Calculated properties

Formula; Case; Method; Shortest adsorbate-to-substrate Al–Sc bond distance [Å]; Shortest bond from adsorbate Al to surface Al [Å]; Shortest adsorbate-to-substrate H–Sc bond distance [Å]; Al-N bond length of the adsorbed species [Å]; Maximum C-N bond length within the adsorbate [Å]; Al-C bond length of the adsorbed species [Å]
AlH(Me-amd) adsorbed on Al/Sc-terminated Al3Sc(111); Me-amd: N,N'-dimethylacetamidinate; rev-vdW-DF2; 2.75; 2.78; 2.07; 1.93; 1.45; 2.35